DFT results

When a neutral Sc vacancy (next to 2 Ge, 6 Ru and 6 Sc) in Sc6Ru5Ge (space group Immm) (24-atom cell) is calculated with hybrid DFT (HSE06), the density of states N(E) averaged over approximately E$_{F}$ ± 0.4 eV is 0.379 states/eV per atom.

When Ag$_{3}$Pd$_{3}$Cd$_{2}$ (space group No. 69) is calculated with SevenNet-l3i5 (machine-learned potential), the polycrystalline shear modulus in the Voigt-Reuss-Hill approximation is 29.31 GPa, the E$_{Hill}$ is 80.67 GPa, the maximum zone-centre phonon frequency ω$_{max}$ of the modelled cell is 171.4 1/cm, the ν$_{H}$ is 0.376, the longitudinal sound speed in the polycrystalline material is 3.783 km s⁻¹ and the transverse acoustic velocity v$_{T}$ in polycrystalline form is 1.685 km s⁻¹.

We ran DFT-PBEsol on a (010)-oriented Ga$_{3}$Al$_{2}$As$_{4}$Sb surface (space group No. 8) (8.2 Å film) and found that its E$_{surf}$ is 0.7 J m-2.

We ran DFT (r2SCAN) on Mn$_{2}$Co$_{8}$Al$_{5}$In (space group No. 10) and found that its net magnetic moment μ is 0.7 μB per atom.

When KNa$_{2}$Au$_{3}$P$_{2}$ (space group No. 166) is calculated with hybrid DFT (HSE06), the enthalpy of formation is -0.5 eV/atom.

We ran r2SCAN+rVV10 on a (110)-oriented Mg$_{2}$NiCu surface (space group No. 225) (4.3 Å film) and found that its WF is 3.6 eV.

We ran PET-OMat-S (machine-learned potential) on W2Mo3 (space group I4/mmm) and found that its V/N is 16 Å³/atom.

We ran MEAM (force field) on a (11$\bar{2}$0)-oriented Co$_{5}$Cu surface (space group No. 187) (7.4 Å film) and found that its E$_{surf}$ is 2.0 J m-2.